DFT results

AlCuNiRh (space group Pmmm)
functional: HSE06 hybrid DFT
D(E) averaged from about 0.2 eV below to about 0.2 eV above E_F: 0.223 states/eV per atom
mean Fermi velocity ⟨v_F⟩: 6.678 10⁵ m/s

Si4CSn3 (space group Pmm2), -2% biaxial strain parallel to (001)
functional: PET-MAD-S 1.6 (machine-learned potential)
strain energy: 6.614 meV/atom
half-trace of the in-plane stress tensor (compression negative): -2.446 GPa